H_i in a-In-Ga-Zn-O (In:Ga:Zn = 5:1:3), realization no. 2 of the 168-atom cell by HSE06 (relaxed in HSE06) + transition-state theory with r2SCAN prefactors (remark: a learned potential made the glass; the activation energy is too high, to judge by measurements) → base-10 logarithm of the diffusivity prefactor D0 in cm²/s in the +1 charge state, 100–400 °C -0.6